Simulation summary

C15 ScAl₂ by GGA-PBE → energy of formation -0.5 eV per atom [lab value: formation enthalpy = -141.6 kJ/mol (reaction calorimetry)]
Cu2SnBr6 in R-3 by vdW-DF3-opt2 → energy of formation -0.5 eV per atom
MnNb₃N₃ in Pm3̄m, no. 221 by r²SCAN → energy of formation -1.0 eV per atom
LiRu2Si2 in I4/mmm by GGA-PBE → energy of formation -0.4 eV per atom
EuCO₃ in Pmmn, no. 59 by r²SCAN → energy of formation -2.3 eV per atom
CsTaSe₃ in P6₃/mmc, no. 194 by r²SCAN → energy of formation -1.2 eV per atom
Na₂Mn₂BiAs in P4mm, no. 99 by r2SCAN+rVV10 → energy of formation -0.5 eV per atom
SrB₂Se₄ in Cccm, no. 66 by GGA-PBE → energy of formation -0.7 eV per atom
EuYO2(OH)2 in P21/m by r2SCAN+rVV10 → energy of formation -2.7 eV per atom
LiTl₄Cl₅ in P4/m, no. 83 by r2SCAN+rVV10 → energy of formation -1.4 eV per atom
C₂₀Sb₃O₂F₅ in P1̄, no. 2 by r2SCAN+rVV10 → energy of formation -0.7 eV per atom
Ba₂SrV₂O₈ in R3̄m, no. 166 by r²SCAN → energy of formation -3.1 eV per atom